DD-PBE0 on HSE06 geometries run on beta-gallium oxide (space group #12), V_Ga–Be_Ga, charge -1, spin 1/2, on the Ga site with 4 O at a mean 1.84 Å and the Ga site with 6 O at a mean 2.00 Å, about C1 symmetry, nucleus: Ga with 6 O at 1.89 to 2.20 Å, 2.2 Å from the atom with the most spin (remark: this charge is never the stable one; the ground state is unsure) finished: ⁶⁹Ga quadrupole coupling constant = 15.0 MHz, net unpaired spin inside the atomic Voronoi polyhedron = 0.000 electrons
r2SCAN on HSE06 geometries run on wurtzite GaN (space group P63mc), F on N's site next to In on Ga's site, charge +1, spin 1/2, about Cs symmetry, nucleus: Ga with 3 N at 1.90 to 1.91 Å and 1 F at 2.10 Å, 3.33 Å from the atom with the most spin, mean of 2 alike (remark: this charge is never the stable one) finished: ⁶⁹Ga quadrupole coupling constant = 75.9 MHz, net unpaired spin inside the atomic Voronoi polyhedron = 0.041 electrons